## Pb5SnS5Se (Pm)
PET-MAD-S 1.6 (machine-learned potential) results
B_0: 39 GPa

## ZrTaAl (P63/mmc)
EAM (force field) results
B_0: 111 GPa